First-principles data

r²SCAN+U gives Mn5O8 in C2/m a r2SCAN+U full-QHA orientation-averaged linear expansion coefficient α$_{L}$(300 K) of 7.0 ppm/K, a degree of cancellation of the positive thermal expansivity contribution by negative-γ phonon modes at T = 300 K (Hubbard-corrected r2SCAN) of 0.00 %, a lowest linear thermal expansivity α$_{L}$ in any direction at 300 K computed with r2SCAN+U of 5.7 ppm/K and a maximum eigenvalue of the thermal expansion tensor at 300 K calculated with r²SCAN+U of 8.1 ppm/K.